Compound & Space group & Case & Method & Result & experimental value \\
\hline
Ra₂Ag₂O₅ & Pna2₁ & - & r²SCAN+U+rVV10 & D_calc 7.37 g/cm³; formation energy ΔEcp relative to the most competing phases 50 meV atom⁻¹ & - \\
cesium magnesium iodide & P6₃/mmc & - & r²SCAN+rVV10 & D_calc 4.46 g/cm³; formation energy ΔEcp relative to the most competing phases -17 meV atom⁻¹; cohesive energy per atom 2.87 eV atom⁻¹ & - \\
La₂In & P6₃/mmc & spin polarisation off & r²SCAN & D_calc 6.62 g/cm³; cohesive energy per atom 3.90 eV atom⁻¹; electronic DOS g(EF) 1.299 per eV per atom & - \\
Ce₂Mn₃Cu₉As₇ & P6̄ & - & r²SCAN & D_calc 7.55 g/cm³; formation energy ΔEcp relative to the most competing phases 26 meV atom⁻¹; cohesive energy per atom 3.93 eV atom⁻¹; electronic DOS g(EF) 0.06 per eV per atom & - \\
diarsenic tetraiodide & P1̄ & - & r²SCAN+rVV10 & D_calc 4.76 g/cm³; formation energy ΔEcp relative to the most competing phases 15 meV atom⁻¹; cohesive energy per atom 2.13 eV atom⁻¹ & - \\
NiVF₆ & R3̄ & - & r²SCAN+U & D_calc 3.87 g/cm³; formation energy ΔEcp relative to the most competing phases -20 meV atom⁻¹ & - \\
YB2C2 & P4/mbm & - & r²SCAN & D_calc 4.38 g/cm³; cohesive energy per atom 6.87 eV atom⁻¹; electronic DOS g(EF) 0.182 per eV per atom & - \\
K₂Na₂ZnP₂ & R3̄m & - & r²SCAN & D_calc 2.02 g/cm³; formation energy ΔEcp relative to the most competing phases 47 meV atom⁻¹; cohesive energy per atom 2.21 eV atom⁻¹ & - \\
Ca₄Fe₉O₁₇ & P1 & - & r²SCAN+U & D_calc 4.36 g/cm³; formation energy ΔEcp relative to the most competing phases 13 meV atom⁻¹ & - \\
Al2SnCl8 & C2/c & - & r²SCAN+rVV10 & D_calc 2.49 g/cm³; formation energy ΔEcp relative to the most competing phases 10 meV atom⁻¹; cohesive energy per atom 3.62 eV atom⁻¹ & - \\
Nd2Ti3O8Cl2 & Pbcn & - & r²SCAN+rVV10 & D_calc 4.93 g/cm³; formation energy ΔEcp relative to the most competing phases -5 meV atom⁻¹ & - \\
KNaTe & Pnma & - & r²SCAN+rVV10 & D_calc 3.16 g/cm³; formation energy ΔEcp relative to the most competing phases -53 meV atom⁻¹; cohesive energy per atom 2.73 eV atom⁻¹ & - \\
Ti₆Fe₇Al₁₆ & Fm3̄m & - & r²SCAN & D_calc 4.42 g/cm³; formation energy ΔEcp relative to the most competing phases 51 meV atom⁻¹; cohesive energy per atom 4.41 eV atom⁻¹; electronic DOS g(EF) 0.46 per eV per atom & - \\
calcium ruthenium trioxide & Pnma & - & r²SCAN & D_calc 5.55 g/cm³; formation energy ΔEcp relative to the most competing phases -30 meV atom⁻¹; cohesive energy per atom 5.45 eV atom⁻¹; electronic DOS g(EF) 0.37 per eV per atom & - \\
Ca₂SnSe₄ & Cmmm & - & r²SCAN+rVV10 & D_calc 4.33 g/cm³; formation energy ΔEcp relative to the most competing phases 50 meV atom⁻¹; cohesive energy per atom 4.14 eV atom⁻¹ & - \\
Ge₃Se₂S & C2/m & - & r²SCAN+rVV10 & D_calc 5.37 g/cm³; formation energy ΔEcp relative to the most competing phases 99 meV atom⁻¹; cohesive energy per atom 3.61 eV atom⁻¹ & - \\
rock-salt thallous iodide & - & - & r²SCAN & D_calc 6.28 g/cm³; formation energy ΔEcp relative to the most competing phases -161 meV atom⁻¹; cohesive energy per atom 2.43 eV atom⁻¹ & TlI (Cmcm): density = 7.1 g/cm³ (298 K), cohesive energy = 2.1 eV per atom \\
La2IrO6 & P21/c & - & r²SCAN & D_calc 7.12 g/cm³; formation energy ΔEcp relative to the most competing phases -31 meV atom⁻¹; cohesive energy per atom 6.03 eV atom⁻¹ & - \\
Cs₂Th₂Se₅ & Cmce & - & r²SCAN+rVV10 & D_calc 6.42 g/cm³; formation energy ΔEcp relative to the most competing phases -25 meV atom⁻¹; cohesive energy per atom 5.00 eV atom⁻¹ & - \\
Zr2Co2Zn & Immm & - & r²SCAN & D_calc 7.67 g/cm³; formation energy ΔEcp relative to the most competing phases 43 meV atom⁻¹; cohesive energy per atom 4.72 eV atom⁻¹; electronic DOS g(EF) 0.57 per eV per atom & - \\
Ag2HgGeSe3S & Cm & - & r²SCAN+rVV10 & D_calc 6.30 g/cm³; formation energy ΔEcp relative to the most competing phases 24 meV atom⁻¹; cohesive energy per atom 3.02 eV atom⁻¹ & - \\
cubic double perovskite Ba₂ScOsO₆ & - & - & r²SCAN & D_calc 7.41 g/cm³; formation energy ΔEcp relative to the most competing phases -122 meV atom⁻¹; cohesive energy per atom 6.10 eV atom⁻¹ & - \\
RhRuO₄ & Cmmm & - & r²SCAN & D_calc 7.13 g/cm³; formation energy ΔEcp relative to the most competing phases -9 meV atom⁻¹; cohesive energy per atom 4.95 eV atom⁻¹; electronic DOS g(EF) 0.24 per eV per atom & - \\
HfV2O6 & P42/mnm & - & r²SCAN+U & D_calc 6.49 g/cm³; formation energy ΔEcp relative to the most competing phases 51 meV atom⁻¹ & - \\
HfCu & P4/nmm & - & optB86b-vdW & D_calc 12.10 g/cm³; formation energy ΔEcp relative to the most competing phases 11 meV atom⁻¹; electronic DOS g(EF) 0.56 per eV per atom & - \\
BaCuN & C2/c & - & r²SCAN & D_calc 5.76 g/cm³; formation energy ΔEcp relative to the most competing phases -37 meV atom⁻¹; cohesive energy per atom 4.06 eV atom⁻¹; electronic DOS g(EF) 0.02 per eV per atom & - \\
Cr₃P & I4̄ & - & PBEsol & D_calc 6.92 g/cm³; formation energy ΔEcp relative to the most competing phases -55 meV atom⁻¹; electronic DOS g(EF) 0.91 per eV per atom & density = 6.2 g/cm³ (tetragonal) \\
Li4MgN2 & Immm & - & r²SCAN & D_calc 1.38 g/cm³; cohesive energy per atom 2.92 eV atom⁻¹ & - \\
KFe₂S₃ & Cmcm & - & r²SCAN & D_calc 2.97 g/cm³; formation energy ΔEcp relative to the most competing phases -32 meV atom⁻¹; cohesive energy per atom 4.08 eV atom⁻¹ & density = 3.1 g/cm³ (rasvumite) \\
GaAlSb2 & R3m & - & r²SCAN+rVV10 & D_calc 4.90 g/cm³; formation energy ΔEcp relative to the most competing phases 3 meV atom⁻¹; cohesive energy per atom 3.31 eV atom⁻¹ & - \\
Ca2Si2AsP3 & Cmm2 & - & r²SCAN & D_calc 2.59 g/cm³; formation energy ΔEcp relative to the most competing phases 337 meV atom⁻¹; cohesive energy per atom 3.79 eV atom⁻¹ & - \\
Ba4Bi2O & I4mm & - & r²SCAN+rVV10 & D_calc 6.29 g/cm³; formation energy ΔEcp relative to the most competing phases -60 meV atom⁻¹; cohesive energy per atom 4.14 eV atom⁻¹ & - \\